Calculated properties

We ran r²SCAN+rVV10 on the band of the O-H stretch of weakly hydrogen-bonded OH bonded to Hf and Si (one mode per cell) at the reacting site after the step Ge-O-H* + Hf(NMe2)4 → Ge-O-Hf(NMe2)3* + HNMe2 (earlier: GeCl4 binds at O-H and loses Cl as HCl, then H2O replaces the grafted group's Cl with OH, releasing HCl (three times)) on α-cristobalite SiO2(101) with a single-silanol density of 4.9 nm⁻² (1.6 nm² supercell) (remark: such values missed their lab check in r2SCAN+rVV10; the product may have lower forms) and found that its harmonic frequency ω is 3662 cm^-1 and its harmonic frequency with H replaced by D is 2668 cm^-1.